When the reaction 1/2 [RhCl3]2(g) + 3/4 Si2H6(g) → Rh(s) + 3/2 SiCl2(g) + 9/4 H2(g) is calculated with ωB97M(2) with measured sublimation enthalpies (remark: the same calculation in ωB97M-V missed its lab check), the ΔH_298K for the reaction is -2.47 eV.
We ran ωB97M-V with measured sublimation enthalpies on the reaction Ir(CH2CHCHCH2)Cp(g) + 121/12 O2(g) → Ir(s) + 9 CO2(g) + 10/3 H2(g) + 13/6 H2O(g) (remark: this method missed its lab check) and found that its ΔH_298K for the reaction is -43.85 eV.
We ran ωB97M-V with measured sublimation enthalpies on the reaction 2 MoOF4(g) + 2 NH3(g) → Mo(s) + MoO2F2(g) + N2(g) + 6 HF(g) (remark: this method missed its lab check) and found that its ΔH_298K for the reaction is 1.44 eV.
When the reaction RuCl2(CO)3(g) + 2 SiH(CH3)3(g) → Ru(s) + 2 SiCl(CH3)3(g) + 3 CO(g) + H2(g) is calculated with CCSD(T) with measured sublimation enthalpies, the ΔH_298K for the reaction is -1.15 eV.